Calculated properties

Within HSE06, the O-Si pair (O_i–Si_In) in c-In2O3 (charge +2, spin 1/2, on the In site with 6 O at a mean 2.19 Å, about C1 symmetry, nucleus: In with 6 O at 2.07 to 2.49 Å, 3.09 Å from the atom with the most spin) (remark: the isotropic part lacks core polarization) is found to have a Fermi contact hyperfine parameter a of ¹¹⁵In of -26.8 MHz and a ¹¹⁵In dipolar hyperfine coupling T (A∥ = A_iso + 2T) of 2.72 MHz.